Task: estimate the r²SCAN+rVV10 result for LaCuTc2O6 [#155].
Answer: mass density 7.11 g/cm3, E_hull (compound itself excluded from the hull) 119 meV atom⁻¹ and E_coh per atom 5.87 eV per atom

Q: What does r2SCAN give for Ba3Nb4O12 [#99]?
A: The mass density is 6.07 g/cm3, the E_coh per atom is 6.57 eV per atom and the Fermi-level density of states is 0.173 per eV per atom.

Task: estimate the r2SCAN result for CoBC4N4 [#15].
Answer: mass density 2.23 g/cm3, E_hull (compound itself excluded from the hull) 426 meV atom⁻¹ and E_coh per atom 5.91 eV per atom

Task: estimate the r²SCAN+D4 result for Sb2SiO5 [Cmc21].
Answer: mass density 5.42 g/cm3 and E_hull (compound itself excluded from the hull) 48 meV atom⁻¹

Q: What does r2SCAN give for Ti3O [R-3m]?
A: The mass density is 4.93 g/cm3, the E_hull (compound itself excluded from the hull) is 99 meV atom⁻¹, the E_coh per atom is 5.66 eV per atom and the Fermi-level density of states is 0.67 per eV per atom.

Task: estimate the r2SCAN result for SbBO3 [#161].
Answer: mass density 4.24 g/cm3, E_hull (compound itself excluded from the hull) 77 meV atom⁻¹ and E_coh per atom 5.37 eV per atom

Task: estimate the r2SCAN result for G-phase Hf6Co16Ge7.
Answer: mass density 11.02 g/cm3, E_hull (compound itself excluded from the hull) 22 meV atom⁻¹, E_coh per atom 5.25 eV per atom and Fermi-level density of states 0.38 per eV per atom

Task: estimate the PBE result for Rb4ZnO3 [#2].
Answer: mass density 3.89 g/cm3 and E_coh per atom 2.87 eV per atom

Task: estimate the r2SCAN result for Ac2CrH6 [Fm-3m].
Answer: mass density 7.48 g/cm3, E_coh per atom 3.17 eV per atom and Fermi-level density of states 0.097 per eV per atom

Task: estimate the r2SCAN result for YIrPtSi2 [#129].
Answer: mass density 10.54 g/cm3, E_hull (compound itself excluded from the hull) -27 meV atom⁻¹, E_coh per atom 6.45 eV per atom and Fermi-level density of states 0.28 per eV per atom

Q: What does r2SCAN give for Na3SbS3 (trisodium thioantimonite) [#160]?
A: The mass density is 2.61 g/cm3, the E_hull (compound itself excluded from the hull) is 38 meV atom⁻¹ and the E_coh per atom is 3.10 eV per atom.

Q: What does r²SCAN+rVV10 give for Te6BrCl2 [#8]?
A: The mass density is 5.22 g/cm3, the E_hull (compound itself excluded from the hull) is 18 meV atom⁻¹ and the E_coh per atom is 2.40 eV per atom.

Q: What does r²SCAN+U give for Cs4Mo2O7(O2) [#1]?
A: The mass density is 4.27 g/cm3 and the E_hull (compound itself excluded from the hull) is 41 meV atom⁻¹.

Q: What does r²SCAN+U give for NiWO4 [P2/c]?
A: The mass density is 7.91 g/cm3 and the E_hull (compound itself excluded from the hull) is -61 meV atom⁻¹.

Q: What does r²SCAN+rVV10 give for Li2CoVO4 [#7]?
A: The mass density is 3.64 g/cm3, the E_hull (compound itself excluded from the hull) is 97 meV atom⁻¹ and the E_coh per atom is 5.23 eV per atom.

Task: estimate the r2SCAN result for Y2Cu17 [#166].
Answer: mass density 8.20 g/cm3, E_coh per atom 4.03 eV per atom and Fermi-level density of states 0.44 per eV per atom

Task: estimate the r²SCAN+rVV10 result for PbSn2IF5 [#8].
Answer: mass density 6.34 g/cm3, E_hull (compound itself excluded from the hull) -3 meV atom⁻¹ and E_coh per atom 3.96 eV per atom

Q: What does r2SCAN give for SrInSi [#194]?
A: The mass density is 4.63 g/cm3, the E_hull (compound itself excluded from the hull) is 76 meV atom⁻¹, the E_coh per atom is 3.40 eV per atom and the Fermi-level density of states is 0.31 per eV per atom.

Q: What does r2SCAN give for C14 MgCo2 [P63/mmc]?
A: The mass density is 5.96 g/cm3, the E_hull (compound itself excluded from the hull) is 24 meV atom⁻¹, the E_coh per atom is 3.70 eV per atom and the Fermi-level density of states is 0.78 per eV per atom.

Task: estimate the rev-vdW-DF2 result for SiS2 (silicon(IV) sulfide) [#205].
Answer: mass density 3.23 g/cm3, E_hull (compound itself excluded from the hull) 431 meV atom⁻¹ and Fermi-level density of states 0.05 per eV per atom
Experimentally, SiS2 (Ibam) has a density of 2020 kg/m³ (298 K).

Q: What does r2SCAN give for ThIrPd [I4/mmm]?
A: The mass density is 14.24 g/cm3, the E_coh per atom is 6.53 eV per atom and the Fermi-level density of states is 0.528 per eV per atom.

Q: What does r²SCAN+U give for CrO(AsO4) [#85]?
A: The mass density is 4.03 g/cm3.

Task: estimate the r²SCAN+U result for Rb3Na2Ni2F12 [#8].
Answer: mass density 3.79 g/cm3 and E_hull (compound itself excluded from the hull) 35 meV atom⁻¹

Q: What does r2SCAN give for CsAu2Sb [#166]?
A: The mass density is 6.15 g/cm3 and the E_coh per atom is 2.86 eV per atom.